First-principles data

| Crystal | Space group | System | Functional | Remark | Result |
|---|---|---|---|---|---|
| ZnInGaO4 | R3m, no. 160 | Ta(In) center, ordered structure, +2 charge state | HSE06 | its small supercell probably lowers the symmetry | on-site force constant of Ta (softest direction) 17.5 eV/Å²; on-site force constant of Ta (intermediate direction) 28.7 eV/Å²; on-site force constant of Ta (stiffest direction) 28.7 eV/Å² |
| amorphous In-Ga-Zn oxide (In:Ga:Zn = 3:2:1) | - | H atom (neighbours Ga at 1.76 Å (which has 2 O), In at 2.00 Å (5 O), In at 2.35 Å (5 O); nearest O at 2.55 and 2.72 Å) at an O vacancy holding one H (charge 0; as H on metal; the missing O was bonded to 2 In and 1 Ga; nearest metals Ga at 1.9 Å, In at 2.0 Å, In at 2.3 Å, Ga at 3.3 Å and Zn at 3.4 Å) | HSE06 on r2SCAN geometries | a learned potential made the glass; it may ionize in a larger cell; this form is never the stable one in HSE06 | net s spin on the atom (in its PAW sphere) 0.020 electrons |
| H2S adsorbed on bare rutile SnO2(110) | - | coverage 0.78 per nm², reacted: split into SH (on Sn) and H (on O), 1 S-H bond opened | r2SCAN+rVV10 | - | shortest bond from adsorbate S to surface Sn 2.46 Å; shortest bond from adsorbate H to surface O 0.98 Å; shortest hydrogen bond (O-H···S, from the surface's H to the acceptor) 2.34 Å |
| wet-chemical oxidation of the silicon–germanium bond in SiH2(GeH3)–GeH3 (SiGe cluster model) by aqueous peracetic acid | - | one-step oxidation pathway at c_etchant = 1 M, model with 3 additional explicit H₂O | PBE0-D3(BJ)/SMD//B3LYP-D4 | this method missed its lab check; ωB97M-V's barriers for Ge and SiGe are far above those from measured etch rates | Gibbs energy barrier at 25 °C (largest rise from the reactants or any minimum reached first) 104.9 kJ/mol; log10 of the Eyring rate per bond in s⁻¹ (25 °C, 1 mol/L of etchant) -5.6 |
| hexafluorobutadiene adsorbed on Ge(100)-(2×1), with one H on each dimer atom | - | coverage 0.78 × 10¹⁴ cm⁻², molecular state | ωB97M-V//r2SCAN+rVV10 | not checked against measurements; at best metastable, as a reacted form is lower in r2SCAN+rVV10 | adsorption energy (negative if bound) -0.39 eV |
| non-crystalline In2O3 | - | In atom (bonded to 5 O; to 6 O without the defect; 2.17 Å from the defect) at an O vacancy (charge 0; the missing O was bonded to 4 In; nearest metals In at 1.8 Å, In at 2.2 Å, In at 2.9 Å, In at 3.0 Å and In at 3.1 Å) | r2SCAN | such values missed their lab check, which had only other elements; a learned potential made the glass; it may ionize in a larger cell; includes a lasting rearrangement of the glass; the sign means little, as η is near 1 | quadrupole coupling C_Q of ¹¹⁵In -258 MHz; field-gradient asymmetry η 0.91 |
| Pd grain boundary diffusion along the Σ9 (221)[1-10] symmetric tilt boundary in fcc Au | - | - | PBEsol | the same calculation in r2SCAN missed its lab check | activation energy including any defect formation (along [1-10]) 1.31 eV; activation energy including any defect formation (along [11-4]) 1.32 eV |
| NH2(ads) on Al3Sc(111) with Al/Sc termination | - | - | RPBE//rev-vdW-DF2 | the same calculation in rev-vdW-DF2 missed its lab check | formation energy (against NH3(g) and H2(g)) -0.57 eV |
| P21/c monoclinic phase of ZrO2 with Ti dopants occupying 12.5% of cation sites | - | in-plane lattice fixed to the polar phase's (111) plane at 0% biaxial strain, most stable orientation of this phase, one Zr28Ti4O64 special quasirandom structure | r2SCAN+rVV10 | not checked against measurements; the monoclinic phase is strongly distorted | mean static permittivity (at fixed strain) 30.6; static permittivity normal to the film (at fixed strain, with its long axis at about 55° to the film's normal, its twofold axis at about 55° to the film's normal and the normal within its acute angle) 27.9; mean optical permittivity 5.05; lowest principal static permittivity (at fixed strain) 18.5; middle principal static permittivity (at fixed strain) 31.1; highest principal static permittivity (at fixed strain) 42.1 |
| Sn substituting for Ti at the (011) twin boundary in C54 TiSi2 | - | 0.88 solute atoms per nm², with a the shortest axis and c the longest | RPBE | not checked against measurements | segregation energy from the same sort of site in bulk TiSi2 (negative if bound) (most stable site) -0.90 eV |
| Ga dangling bond (backed by two As and one O) with added H near the interface of Al2O3 on cation-terminated In0.5Ga0.5As(001) | - | In0.5Ga0.5As side, 0.4 Å from interface 1, i.e. the upper (001) face of In0.5Ga0.5As with cation termination meeting Al2O3 | HSE06 | one site in one model; a lower structure may be missing; not checked against measurements | binding energy (positive if bound) relative to interstitial H 7.3 Å into the In0.5Ga0.5As (Fermi level at the VBM of In0.5Ga0.5As) 0.61 eV; binding energy (positive if bound) relative to interstitial H 7.3 Å into the In0.5Ga0.5As (Fermi level at mid-gap of In0.5Ga0.5As) 1.13 eV; binding energy (positive if bound) relative to interstitial H 7.3 Å into the In0.5Ga0.5As (Fermi level at the CBM of In0.5Ga0.5As) 1.65 eV |
| gaseous ZnCl2(AsH3)⁺ | - | doublet, in loosely held pieces, cation of: (arsine)dichlorozinc | ωB97X-D3(BJ) | DFT may falsely share the charge between the ion's pieces | shortest Zn-Cl distance 2.056 Å; Zn-As distance 4.155 Å |